Simulation summary

Within RPBE on rescaled r2SCAN geometries, an unsupported Ø 0.62 nm nanowire with [10-10] axial orientation, made of Ta2N in P-3m1, #164 (wire stoichiometry Ta8N4, 12 atoms in the 1D unit cell) (remark: not checked against measurements) is found to have an excess energy over the bulk crystal (0 K) of 1.607 eV/atom and an excess energy per nominal surface area (0 K) of 2.93 J/m².